{"formula": "Bi3Sn2Zn2As", "sg": "#5", "xc": "HSE06", "remark": "doubtful: it includes the strain energy of another functional's geometry", "ΔEf [eV per atom]": 0.0}
{"formula": "LaBaH5", "sg": "#15", "xc": "HSE06", "ρ [g cm⁻³]": 4.120, "mean nearest-neighbor separation [angstrom]": 2.429, "lattice parameter a [angstrom]": 4.407, "unit-cell edge length b [angstrom]": 16.72, "c [angstrom]": 6.156, "angle β between the conventional lattice vectors a and c [°]": 91.91}
{"formula": "ordered Na0.5Li0.5InTe2", "sg": "#82", "xc": "r2SCAN", "remark": "without LO-TO splitting", "ω_max(Γ) [1/cm]": 263}
{"formula": "Ga2InZr", "sg": "#119", "xc": "rev-vdW-DF2", "ΔEf [eV per atom]": -0.4}